Calculated properties

1. Zr2Se3 [R-3]: r2SCAN avg. imaginary dielectric constant from band-to-band transitions (800–2500 nm) 17.5, volume-normalized absorption cross-section of a small spherical particle in water, averaged over λ = 700–1350 nm 11.3 μm² per μm³, volume-normalized absorption cross-section of a small spherical particle in water, averaged over λ = 400–700 nm 15.1 μm² per μm³
2. Ti3Se2S4 [P3m1]: r2SCAN+rVV10 current spin polarisation (positive for majority spin) 0.00 %, rms group velocity of electrons at the Fermi energy 3.18 10⁵ m/s, ωp,min over all directions 0.36 eV, ρλ 116.9 10⁻¹⁶ Ω m², (ρλ)_min (best transport axis) 83.7 10⁻¹⁶ Ω m², ρ0λ along the worst transport axis 565.5 10⁻¹⁶ Ω m²